compound & system & method & remark & harmonic wavenumber [cm-1] & harmonic wavenumber (¹³C in place of ¹²C at both of the defect's C) [cm-1] & harmonic wavenumber (³⁰Si in place of ²⁸Si at a Si 1.75 Å from the defect's C) [cm-1] \\
\hline
sinoite (Si$_2$N$_2$O) & nearest-neighbor $\mathrm{C_{N}}$–$\mathrm{C_{N}}$ pair, charge +2, C1 symmetry, local vibrational mode: the highest of 2, shared by the defect's C and C & r2SCAN meta-GGA & its lab check passed, but had no case like this; the structure may be metastable in r2SCAN; may lie within the host's longitudinal optical band & 1278 & 1232 & 1276 \\